Within r2SCAN meta-GGA, NdErO2(CN2) (space group P3m1) (remark: 4f levels left out) is found to have a calculated Eg^dir of 4.26 eV. NiPuF6 (space group R-3, No. 148) was studied in HSE06 hybrid DFT, where its calculated Eg^dir equals 3.59 eV. Within HSE06 hybrid DFT, Cu2Cl3 (space group Cc, No. 9) is found to have a calculated Eg^dir of 0.50 eV. Ag4MgF6 (space group P4/mnc) was studied in HSE06 hybrid DFT, where its calculated Eg^dir equals 2.66 eV and its calculated fundamental gap including spin–orbit effects equals 2.59 eV.